When a gain peak (mostly the C-H stretch of CH3 bonded to N; the lower in wavenumber of 2 such) in the infrared difference spectrum (after less before, reacting groups only, field normal to the surface, 20 cm-1 line width) of the step SiMe3(NMe2) → SiMe3* + NMe2* on bare InAs(110) surface with no adsorbates (1.6 nm² supercell) is calculated with r²SCAN+rVV10 (remark: not checked against measurements; the product may have lower forms), the infrared intensity per cell of a single line as high as the gain peak is 13 km/mol.

When the reaction Ni(OCH3)2* → Ni vacancy + Ni(OCH3)2(g) at a top Ni atom (originally bonded to 5 F) on NiF2(110) (1.20 nm² cell) is calculated with r²SCAN+rVV10 (remark: not checked against measurements), the desorption energy of the volatile etch product is 5.82 eV.

We ran HSE06 on a H–Ga defect pair (Hᵢ–Ga_Si) in 4H-SiC (at the k site of Si, total magnetic moment 1 μ_B for q = -1 and 0 μ_B for q = -2) (remark: one charge is never the lowest (negative U); the pair isn't bound at some charges; from an extrapolated curve; such barriers missed their lab check, and real ones can be far lower) and found that its ΔEb for hole capture, q = -2 (classical, from potential energy curves along the configuration coordinate) is 0.65 eV.

We ran PBEsol on HSE06 geometries on a F–Al defect pair (Fᵢ–Al_Zr) in m-ZrO₂ (charge -1, spin 1/2, about C1 symmetry, nucleus: O with 1 O at 2.07 Å and 3 Zr at 2.21 to 2.26 Å, part of the defect and with the most spin) (remark: this charge is never the stable one) and found that its a_iso(¹⁷O) is -35.9 MHz, its anisotropic ¹⁷O hyperfine coupling constant b (A∥ = a + 2b) is -83.7 MHz, its ¹⁷O quadrupolar coupling constant CQ is -7.36 MHz and its Voronoi spin population of the atom is 0.539 electrons.

We ran r²SCAN+rVV10//rev-vdW-DF2 on the SiH₂I₂* → SiH₂I* + I* step on Si-terminated NbSi₂(101̄2) at a CH₃O precoverage of 7.8 nm⁻² (1.53 nm² surface supercell) (remark: the same calculation in rev-vdW-DF2 missed its lab check on clean surfaces' barriers; the saddle has no imaginary mode on a rigid slab; the surface itself rearranges; the layer rearranges into a higher form than its reference, and a lower one may exist; it binds differently on the clean surface) and found that its coverage-induced shift of the transition-state energy from its clean-surface value, both relative to the gas phase is 4.03 eV.

We ran LAK on r²SCAN geometries on an O atom (bonded to 1 In and 2 Zn; 3.13 Å from the defect) at interstitial H (charge -1; as H on metal; nearest metals Ga at 1.6 Å, Ga at 2.7 Å, Ga at 2.9 Å, Zn at 3.2 Å and Zn at 3.4 Å) in amorphous oxide with a metal composition of In:Ga:Zn = 1:2:1 (remark: such values missed their lab check; a learned potential made the glass; usually not the lowest form at this charge) and found that its ¹⁷O QCC (C_Q) is 5.02 MHz.

We ran PBE0-D3(BJ)/SMD//B3LYP-D4 on the SiH₂(GeH₃)-GeH₃ + HOCl reaction in water (Si–Ge bond oxidation, cluster model of SiGe) (+3 explicit H2O, 1 M etchant, 1-step oxidation) (remark: this method missed its lab check) and found that its ΔG(separated reactants → reactant complex) at 25 °C is 25.1 kJ mol⁻¹, its Gibbs energy of the transition state relative to the separated reactants (Si-O forms, Ge-O forms, Si-Ge breaks, O-Cl breaks and H transfer, 25 °C) is 89.1 kJ/mol and its relative Gibbs energy of the post-reaction complex (25 °C, separated reactants as zero) is -332.5 kJ mol⁻¹.

When subsurface N interstitial at the Si-terminated TaSi₂(101̄2) surface (most favorable subsurface site in the top 2.15 Å for the most weakly adsorbed atom at a coverage of 9.8 N atoms per nm² (10 per supercell), the rest left on the surface) is calculated with rev-vdW-DF2 (remark: the layer reconstructs the surface, and other reconstructions may be lower; metastable, as a structure with a displaced host atom lies lower), the N height above the topmost atoms of the clean surface is -0.97 angstrom, the nearest-neighbor N–Si distance is 1.78 angstrom, the nearest-neighbor N–Ta distance is 2.07 angstrom, the distance between N and its nearest N neighbour in the adsorbed layer is 2.45 angstrom and the q_Bader(N) is -1.97 e.

When the reaction Al(N(CH3)2)* → Al* + N(CH3)2* on Al/Cu-terminated η2-CuAl(001) (axes b < c < a) is calculated with r²SCAN+rVV10//rev-vdW-DF2 (remark: this method puts whole depositions too far uphill), the energy of reaction with all species adsorbed separately is 0.50 eV.

When anatase TiO2 with 2 W for Ti and 1 Ti vacancy in 16 formula units (lowest arrangement found, stress-free, space group C2, the ideal anatase cell's axes a ≤ b) is calculated with LDA (remark: not checked against measurements; includes local shifts around the defects), the average polar displacement of Ti along a is 0.008 angstrom, the b component of the average Ti polar displacement is 0.008 angstrom, the mean Ti polar displacement ⟨uc⟩ is 0.000 angstrom and the point-charge polarization with formal ionic charges is 2.6 μC/cm2.

When the band of the Zn-C stretch of CH2 bonded to C and Zn (one mode per cell) at the reacting site after the step ZnEt2 → ZnEt* + Et* on bare Mo(110) (1.1 nm² cell) is calculated with rev-vdW-DF2 (remark: such values missed their lab check in r2SCAN+rVV10; the product may have lower forms), the harmonic vibrational frequency is 483 1/cm.

When a Hf–C defect pair (Hf_Al–C_Al) in α-Al₂O₃ in R3̄c, rhombohedral (charge +1, spin 1/2, about C3 symmetry, nucleus: C with 3 O at 1.39 Å, part of the defect and with the most spin) is calculated with r²SCAN on HSE06 geometries (remark: this charge is never the stable one), the Voronoi spin population of the atom is 0.689 electrons.

When the etch step (*N)(*O)2Si(NH2) + HCl(g) → (*N)(*O)SiCl(NH2) + *OH (HCl breaking the Si-O back bond) on amorphous Si₂N₂O with surface concentrations [NH₂] = 1.7 nm⁻², [OH] = 3.4 nm⁻² and [NH] = 3.4 nm⁻² (attack on the 1.63 Å bond of the Si with pre-reaction bonds to O (1.63, 1.64 Å) and N (1.71, 1.72 Å), in a cell of 1.18 nm²) is calculated with r²SCAN+rVV10 (remark: this method missed its lab check on barriers; a higher saddle may lie on the way; its edge-sharing tetrahedra may be unusually reactive; one patch of a glass that a learned potential made; one site of one small amorphous model; the saddle covers only a later part of the step; the surface is metastable, as it has a lower form), the transition-state energy minus the sum of the isolated reactant energies is 0.41 eV.

We ran r²SCAN-D4/SMD//B3LYP-D4 on the breaking of the Si-N bond in a cluster model of SiCN, SiF₃-NHCH₃, on reaction with F⁻ in the aqueous phase (3 extra explicit H2O, [etchant] = 1 M, associative pathway) (remark: this method missed its lab check; in ωB97M-V/SMD it lies below a neighboring minimum, so is no barrier from that side) and found that its free energy of the second transition state (formation of the Si–O bond) relative to the isolated reactants at 25 °C is 8.2 kJ mol⁻¹ and its Gibbs free energy of TS3 (3 H transfers) relative to the separated reactants at 25 °C is -5.7 kJ mol⁻¹.

When the recoil ejection of AlF from the surface of initially bare Al(111), then modified (added F: 21.8 per nm²) (kick along the outward normal to the group AlF as a whole with ligands that it shared with its neighbours, which has 3 Al-Al, 5 Al-F and 1 F-Al bonds to the surface and whose Al lies 1.01 Å below the highest atom, 0.83 nm² cell at 0 K) is calculated with r2SCAN, the avg. Bader charge (bonded Al neighbors, pre-kick) is 2.34 e and the avg. Bader charge (bonded F neighbors, pre-kick) is -0.87 e.

When a N–Si defect pair (Nᵢ–Si_Ga) in hexagonal GaN (charge +1, spin 1/2, about Cs symmetry, nucleus: Ga with 4 N at 1.90 to 1.92 Å, 1.9 Å from the atom with the most spin, mean of 2 alike) is calculated with r²SCAN on HSE06 geometries (remark: the isotropic part lacks core polarization; in a test radical the isotropic part was over 25% off the all-electron value), the A_iso(⁶⁹Ga) is -83.9 MHz and the anisotropic part (A∥ − a_iso)/2 of the ⁶⁹Ga hyperfine interaction is -2.27 MHz.

We ran r²SCAN+rVV10 on a C atom (in C4F5; bonded to F and C, and to O of the surface) of reacted hexafluorobutadiene (split into F (on Ga) and C4F5 (on Ga and O)) on β-Ga₂O₃ (010) surface without adsorbates (adsorbate coverage of 0.73 per nm²) (remark: the surface is metastable, as it has a lower form; other products may be lower) and found that its internuclear distance of the carbon-fluorine bond is 1.30 angstrom, its d(C–C) is 1.49 angstrom, its distance from adsorbate C to the bonded surface O atom is 1.22 angstrom and its vertical distance above the highest heavy atom of the adsorbate-free surface is 1.1 angstrom.

We ran RPBE//r²SCAN+rVV10 on a rearranged bare (0001)-oriented beta-Si₃N₄ surface after adsorbing 5.3 × 10¹⁴ Cl atoms/cm² (surface unit cell of 1.50 nm²) (remark: a rebuilt layer, which a real surface needn't reach) and found that its vacuum potential energy step change from the unmodified surface, relative to the deep-slab potential is 0.47 eV.

When an As vacancy near the interface of pseudomorphic In₀.₅Ga₀.₅P on GaAs(001) (interface 1, 7.7 Å into GaAs, 4×Ga coordination) is calculated with TASK (remark: one site in one model; the defect moves or rebonds away from this site; not converged with the cell's size; the same calculation in HSE06 missed its lab check), the (-1/-3) charge transition level above the VBM of GaAs is 0.80 eV.

When the cyclic adsorbate C(CH₃)CH₂CH₂CH₂CH₂ on the Si termination of HfSi(210) (lattice constants a > c > b) is calculated with r²SCAN+rVV10//rev-vdW-DF2 (remark: the same calculation in rev-vdW-DF2 missed its lab check), the energy of formation from CH₄(g) and H₂(g) is 4.66 eV.

We ran r²SCAN+rVV10 on the band of the bend of SiH bonded to Ge and two Si (2 modes per cell) at the reacting site after the step GeH4(g) → GeH3* + H* (at the two atoms of one dimer (bare Si and bare Ge)) on (2×1) Si(001) with H termination everywhere else (2.4 nm² supercell) (remark: not checked against measurements; the product may have lower forms) and found that its absolute IR intensity A per cell (E-field perpendicular to the surface) is 0.6 km/mol.

We ran HSE06 on r²SCAN geometries on cubic BN (F-43m) with Ge on 1.56% of the N sites (1.3×10²¹ cm⁻³) (periodic array of neutral dopants, at the undoped r2SCAN lattice, site symmetry 3m, no spin-orbit coupling) (remark: not checked against measurements; another form is close in energy, and other methods may prefer it) and found that its ΔEV on doping (host-core aligned) is -0.177 eV, its spectral weight PKm(k) of the valence band edge state is 84 %, its Ge character of the VBM is 1.3 %, its valence band edge spin splitting (minority minus majority) is 0.024 eV, its CBM shift upon doping, with host-core alignment is 0.008 eV and its CBM spectral weight is 98 %.

We ran r2SCAN on a Sc–Be defect pair (Sc_Al–Be_Al) in wurtzite AlN in P6₃mc, hexagonal (defect charge of -1) and found that its average partial charge from Bader analysis of 2 aluminum atoms 4.0 Å away from the defect center is 2.40 e and its Al Bader charge (one atom, 4.3 Å from the defect center) is 2.39 e.

When C substituting for Si at the coincidence interface of Pnma NiSi(010) with Ta-terminated WC-type TaN(0001) (1 solute per 1.42 nm², 5:19 surface unit cell match, twist angle 7.4°, TaN strain 3.5% and -3%) is calculated with r2SCAN (remark: this method missed its lab check; an idealized interface, with no sites tried inside the TaN; the host has moments that may be an artifact; the conductor would break within itself first), the Rice-Wang change in work of separation per solute atom, solute on the NiSi fracture surface (negative if embrittling) is 0.49 eV and the solute effect on work of separation, ΔW_sep per unit area, solute on the NiSi cleavage surface is 0.06 J m⁻².